formula & space group & case & theory & remark & result \\
\hline
KScSe$_{2}$ & R-3m, #166 & (11-20) surface, 7.9 Å thick & LDA & - & electron affinity (EA) 3.1 eV \\
AgInSe$_{2}$ & R-3m, #166 & magnesium-for-indium substitution, site fraction 1/7 & r2SCAN & - & lattice parameter a 3.957 Å; unit-cell edge length c 19.74 Å; average distance from the dopant site to its 6 nearest neighbors 2.776 Å; change in average atomic volume -1.099 % \\
Zr3CoNi2Al3 & P-62m & (10-10) surface, 11.7 Å film & HSE12 & - & density of states within about 0.2 eV of the Fermi energy 0.459 states/eV per atom \\
CaBi2ZrO6 & R3 & neutral Zr-on-Bi antisite (site 2 of 2), 30-atom cell & mBEEF & - & total magnetization of the cell 1 μ_B \\
Au$_{4}$NiY$_{5}$ & P4/mmm, #123 & (101) surface, 13.8 Å thick & HISS & - & computed energy gap 0.0 eV \\
AgBi$_{2}$Pt & P-3m1, #164 & magnesium-for-bismuth substitution, site fraction 1/18 & PBEsol & - & density of states within about 0.4 eV of the Fermi energy 0.374 states/eV per atom \\
Fe$_{5}$Mn$_{2}$Ni$_{5}$ & C2/m, #12 & - & PBEsol & doubtful & mean interatomic distance between manganese and its 12 nearest neighbouring atoms 2.467 Å \\
TiMnFeCo & F-43m & - & TM & doubtful & density of states within about 0.2 eV of the Fermi energy 0.590 states/eV per atom; average electron speed at the Fermi level 1.916 10⁵ m/s; spin polarisation in the vicinity of the Fermi level 59.12 %; max. atomic spin moment m$_{s}$ 2.757 μ_B \\
In3Au4Sb3Bi2 & Cm & neutral Sb-on-In antisite (site 1 of 3), 36-atom cell & PBEsol & - & avg. 1NN radial relaxation around the defect (+ outward, − inward) 0.023 Å; maximum change in position of a host atom 0.060 Å \\
AsCoNi & Pnma, #62 & (010) surface, 7.0 Å thick & r2SCAN & - & work function Φ 4.6 eV \\
HfMoSi$_{6}$Ti & P2, #3 & - & HISS & - & density of states within about 0.4 eV of the Fermi energy 0.205 states/eV per atom \\
N$_{3}$Nb$_{2}$Ti & P-6m2, #187 & carbon-for-nitrogen substitution (next to 6 Nb), site fraction 1/12 & r2SCAN+D3(BJ)-ATM+SOC & - & ΔE$_{sub}$ 2.2 eV \\
NiPV & P-62m, #189 & neutral nickel-site vacancy, relative to the pure elements, supercell of 27 atoms & SevenNet-l3i5 (machine-learned potential) & - & formation energy E$_{f}$ 0.9 eV \\
Al$_{2}$AsGa$_{2}$P$_{3}$ & P3m1, #156 & - & HSE06 & - & computed minimum direct energy gap 2.207 eV \\
Sr4CaTe5 & I4/mmm & (110) surface, 6.6 Å film & LDA & doubtful: it includes the strain energy of another functional's geometry & surface energy per unit area 0.4 J m⁻² \\
C$_{6}$Cr$_{23}$ & Fm-3m, #225 & beryllium-for-chromium substitution (12-fold site), site fraction 1/23 & r2SCAN & - & ΔE$_{sub}$ -1.4 eV \\